First-principles data

Within a hydrogen-like model (on r²SCAN+rVV10's band mass), the Se vacancy in PbBi2Se4 (space group R-3m) (remark: a hydrogen-like estimate) is found to have a DD-RSH-CAM depth of the deepest anion vacancy defect level, measured from the nearer of the VBM and CBM of 0.00 eV and an E_C − E_D (DD-RSH-CAM) of 0.00 eV.